MoSSe, sheet, -1.5% biaxial strain in its plane / Stillinger-Weber (force field) / softest optical mode frequency at q = 0 (negative if unstable): 134.7 cm^-1
Li₃AsTe₄ (space group I4̄2m) / PW91 (remark: doubtful: it includes the strain energy of another functional's geometry) / ΔH_f: -0.48 eV atom⁻¹
alpha-NaFeO2-type LiInSe₂, at the lattice parameters of LiGdSe₂ / GGA-PBEsol / conduction-band effective mass: 0.40 mₑ
trigonal Te (space group P3₁21) / PET-MAD-S 1.6+D3(BJ) (machine-learned potential) / bulk modulus: 22 GPa [experiment: bulk modulus = 23 GPa (298 K, isothermal)]